Simulation summary

c-Si, nearest-neighbor H_i–V_Si pair, charge state -1, S = 1, approximately C_3v symmetry; HSE06 (remark: the ground state is unsure); net unpaired spin on all hydrogen atoms combined: 0.09 electrons; net unpaired spin on all silicon atoms combined: 1.91 electrons
Si2N2O [Cmc21], interstitial H next to interstitial H, charge +1, spin 1/2, about C1 symmetry; PBEsol on HSE06 geometries (remark: this charge is never the stable one); net unpaired spin on all hydrogen atoms combined: 0.76 electrons; net unpaired spin on all nitrogen atoms combined: 0.15 electrons; net unpaired spin on all oxygen atoms combined: 0.08 electrons; net unpaired spin on all silicon atoms combined: 0.01 electrons
alpha-quartz SiO2 [P3221], interstitial H next to interstitial O, charge 0, spin 1/2, about C1 symmetry; DD-PBE0 on HSE06 geometries; net unpaired spin on all hydrogen atoms combined: 0.01 electrons; net unpaired spin on all oxygen atoms combined: 1.00 electrons; net unpaired spin on all silicon atoms combined: -0.02 electrons
MgO [Fm-3m], interstitial H next to interstitial H, charge -1, spin 1/2, about D2h symmetry; PBEsol on HSE06 geometries (remark: this charge is never the stable one); net unpaired spin on all hydrogen atoms combined: 0.62 electrons; net unpaired spin on all magnesium atoms combined: 0.10 electrons; net unpaired spin on all oxygen atoms combined: 0.29 electrons
Hf1 O4 Si1 [I41/amd], nearest-neighbor H_i–N_O pair, q = -1, S = 1/2, approximately C1 symmetry; r²SCAN on HSE06 geometries (remark: this charge is never the stable one); net unpaired spin on all hydrogen atoms combined: 0.01 electrons; net unpaired spin on all hafnium atoms combined: 0.72 electrons; net unpaired spin on all nitrogen atoms combined: 0.00 electrons; net unpaired spin on all oxygen atoms combined: 0.23 electrons; net unpaired spin on all silicon atoms combined: 0.04 electrons
monoclinic HfO2 [P21/c], nearest-neighbor H_i–V_O pair, S = 1/2 center of charge -2 and roughly C1 symmetry, on the O site coordinated by 4 Hf at 2.20 Å on average; DD-PBE0 on HSE06 geometries; net unpaired spin on all hydrogen atoms combined: 0.01 electrons; net unpaired spin on all hafnium atoms combined: 0.69 electrons; net unpaired spin on all oxygen atoms combined: 0.29 electrons
beta-Si3N4 [P63/m], P on Si's site next to interstitial H, charge +1, spin 1/2, about C1 symmetry; PBEsol on HSE06 geometries (remark: this charge is never the stable one); net unpaired spin on all hydrogen atoms combined: 0.77 electrons; net unpaired spin on all nitrogen atoms combined: 0.22 electrons; net unpaired spin on all phosphorus atoms combined: 0.00 electrons; net unpaired spin on all silicon atoms combined: 0.01 electrons